Computed values

| Crystal | Space group | Theory | Formation energy from the elements [eV atom⁻¹] | observed |
|---|---|---|---|---|
| N₄Sr₃TiZn | P4/nmm, #129 | r²SCAN | -1.12 | - |
| RuTa2S4 | Pnnm | r²SCAN | -1.02 | - |
| AlSbTeZn | R3m, #160 | r2SCAN+rVV10 | -0.38 | - |
| La₃Pb₅ | Cmcm, #63 | r²SCAN | -0.67 | - |
| BaMgS₆Sn₂ | P1, #1 | r2SCAN+rVV10 | -1.10 | - |
| K₃P | P3̄c1, #165 | HSEsol | -0.26 | - |
| K₂N₂Si | Ibam, #72 | HSE | -0.56 | - |
| BrCaHS | P6₃mc, #186 | r2SCAN+rVV10 | -1.52 | - |
| CoH₆Rb₄ | Im3̄m, #229 | r²SCAN | -0.19 | - |
| EuLi₂O₄Si | I4̄2m, #121 | GGA-PBE | -2.63 | - |
| δ-O₃U | - | LDA | -3.24 | formation enthalpy -1214.2 kJ/mol (δ, 298 K) |
| GeNa₂O₄Zn | I4̄2m, #121 | r²SCAN | -1.82 | - |
| Mn₂O₆TaV | Pc, #7 | r²SCAN | -2.52 | - |
| Ca₂N | P6₃/mmc, #194 | r2SCAN+rVV10 | -0.92 | - |
| Ge₂HoNb₂Ru₄ | P4/mmm, #123 | GGA-PBE | -0.42 | - |
| Ag₂F₆Ni | I4̄, #82 | r2SCAN+U | -1.56 | - |
| Ag₂Li₂Sn | R3m, #160 | r²SCAN | -0.24 | - |
| B₂CsF₈Li | R3̄, #148 | HSE | -3.14 | - |
| LaNb₃O₆ | R3̄, #148 | r²SCAN | -2.79 | - |
| As₂Li₅Rb | R3̄m, #166 | r²SCAN | -0.70 | - |
| BeH₂O₄Si | P2₁, #4 | r2SCAN+rVV10 | -2.25 | - |
| CaPt₂ | P6₃/mmc, #194 | r²SCAN | -0.96 | - |
| Cl₂F₉O₂P₃ | P1, #1 | r2SCAN+D4 | -2.42 | - |
| AgCd₂S₄Tl | I4̄, #82 | GGA-PBEsol | -0.38 | - |